Computed values

We ran r2SCAN on Al8 As1 N7 [Fmm2] and found that its E$_{f}$ is -1.35 eV per atom.

When C$_{20}$H$_{8}$I$_{2}$Mn$_{2}$O$_{8}$S$_{2}$ [P$\bar{1}$] is calculated with rVV10, the K$_{0}$ is 14 GPa.